Calculated properties

Calculations on the (0001) surface plane of Sb3AsTe3 (R-3m, No. 166) with r²SCAN yield a vacuum work function of 4.27 eV.
Calculations on LiFeGeO4 (Imma, No. 74) with the RPA on the spins' coupling (on r2SCAN+U's orbitals) yield an E_AFM − E_FM (RPA) of -7 meV per magnetic atom.
With r²SCAN, we obtain for LiPrSb (Pnma, No. 62) a volume of 25.1 Å³ per atom.
With PBEsol+DMFT at 600 K with a fixed double counting, we obtain for Ni3N (Pm-3m, No. 221) a spectral weight on magnetic ions normalised to the total at the poorer edge of the DMFT energy gap, assigned 0 if there is no gap or a broad band sets it of 0.00 %.
With r²SCAN, we obtain for rutile-type RuO2 a magnetic moment of 0.00 μB per atom.
Calculations on SrCaPb (Pnma, No. 62) with r²SCAN yield an E_f of -0.76 eV per atom.
Calculations on K2Ca3Br8 (C2/m, No. 12) with r2SCAN+rVV10 yield a magnetic moment of 0.00 μB per atom.
Calculations on K2Bi2O5 (Ima2) with r2SCAN+rVV10 yield a volume of 16.9 Å³ per atom.
With r²SCAN, we obtain for Li2BeCl4 (Pnma, No. 62) a magnetic moment of 0.00 μB per atom.
Calculations on MnIn4 (Im-3m, No. 229) with r²SCAN yield a bulk modulus of 53 GPa.
With r²SCAN, we obtain for WSi (P2_13, No. 198) a volume of 14.3 Å³ per atom.
Calculations on Os2Al3 (I4/mmm, No. 139) with r²SCAN yield a strain at ultimate tensile strength (UTS) of 16 % and an ideal strength under tension parallel to c of 18.7 GPa.